DFT results

1. CaLaGa4 (No. 216): DFT (LDA) density of states N(E) averaged over approximately E_F ± 0.2 eV 0.562 states/eV per atom
2. Pd2SnSb (No. 38): PBEsol+DMFT largest persistent d-electron local moment in the paramagnet 0.024 μB, largest instantaneous d-shell moment m_inst 0.704 μB, quasiparticle mass renormalisation 1.013
3. Ta7Mo (No. 166), +3.6% strain applied along the [1-100] axis: SCAN+rVV10 density of states N(E) averaged over approximately E_F ± 0.2 eV 1.183 states/eV per atom
4. nickel(II) orthosilicate spinel, -1% strain applied along the [111] axis: MVS magnetic moment per atom 0.57 μB per atom
5. SrCu2GeSe4 (No. 154), fixed SrCu2GeS4 cell: hybrid DFT (HSE06) theoretical band-gap energy 1.90 eV
6. FeCo2Zn (Fm-3m): BEEF-vdW elastic constant C12 148.3 GPa, elastic constant C44 131.8 GPa, largest local magnetic moment (spin contribution) 2.667 μB, ν_VRH 0.320
7. Nb2BiO6 (C2/m): DFT-PBEsol incompressibility 121 GPa
8. CsRbMnF5 (No. 47): vdW-DF2 (remark: doubtful: it includes the strain energy of another functional's geometry) E_form -3.10 eV per atom
9. CaZnSb2 (No. 139): DFT-PBEsol (remark: without LO-TO splitting) highest optical phonon frequency at Γ 192 cm⁻¹
10. SrGaBO4 (No. 62): hybrid DFT (HSE06) theoretical minimum direct band gap 5.549 eV
11. K2SrO2 (No. 164): WC (remark: doubtful: the gap is so narrow that the bands may be inverted) directionally averaged hole effective mass (harmonic mean) 0.664 mₑ
12. Ca2Ag4Zn3Ga (No. 115): MACE-MPA-0 (machine-learned potential) G_Hill 10.08 GPa, modulus of elasticity (Hill average) 28.28 GPa, elastic constant C11 50.48 GPa, elastic constant C12 44.60 GPa, elastic constant C13 47.85 GPa, elastic constant C33 69.66 GPa
13. ScVTa2O8 (P2), +1.5% biaxial strain in the (001) plane: PET-OMat-S (machine-learned potential) strain energy per atom 4.742 meV per atom, mean biaxial stress (tension positive) 4.279 GPa
14. Co5Ni3Pt2 (Amm2), +6.75% shear strain between [010] and [001]: r2SCAN+rVV10 density of states N(E) averaged over approximately E_F ± 0.2 eV 0.843 states/eV per atom, spin polarization near the Fermi level -66.63 %, largest local magnetic moment (spin contribution) 2.110 μB
15. FeAu4PdSb (No. 123): MACE-MPA-0 (machine-learned potential) (remark: not the ground state) G_Hill 24.00 GPa, modulus of elasticity (Hill average) 66.53 GPa, elastic constant C11 124.2 GPa, elastic constant C12 78.31 GPa, elastic constant C13 87.44 GPa, elastic constant C33 120.5 GPa
16. InGaSb2 (R-3m): SevenNet-l3i5 (machine-learned potential) G_Hill 13.23 GPa, modulus of elasticity (Hill average) 36.39 GPa, elastic constant C11 64.18 GPa, elastic constant C12 34.69 GPa, elastic constant C13 44.24 GPa, elastic constant C33 63.52 GPa
17. Sr2Pd4As3Sb (P-4m2): DFT-PBEsol E_form -0.78 eV per atom
18. Pb2ScBiSn2O9 (No. 65): DFT (r2SCAN) strong-absorption onset (α = 10 μm⁻¹) 3.227 eV, reflectance at 589 nm 20.86 %, real refractive index (589 nm) 2.682, k (589 nm) 0.000, real refractive index (193 nm) 2.175, k (193 nm) 1.647
19. yttrium orthotantalate (YTaO4) (No. 36), fixed BiTaO4 cell: DFT-PBEsol (remark: doubtful) directionally averaged hole effective mass (harmonic mean) 3.018 mₑ
20. Nb2ZrSe4Te2 (No. 164): rev-vdW-DF2 density of states N(E) averaged over approximately E_F ± 0.2 eV 0.565 states/eV per atom
21. PbCrF6 (No. 166): MACE-MPA-0 (machine-learned potential) elastic constant C11 60.46 GPa, elastic constant C12 75.33 GPa, elastic constant C13 45.00 GPa, elastic constant C33 81.84 GPa, elastic constant C44 13.69 GPa
22. Ir8Li3MgGe4 (I4/mmm): DFT-PBEsol lowest Γ-point phonon frequency excluding acoustic modes (imaginary reported as negative) 77.64 cm⁻¹
23. AgCuCoSn (No. 47), [010]–[100] shear strain: +4.5%: DFT (r2SCAN) (remark: without LO-TO splitting) highest optical phonon frequency at Γ 225 cm⁻¹
24. Hf2Ir5Mn (Amm2): DFT-PBEsol average volume per atom 15.1 Å3/atom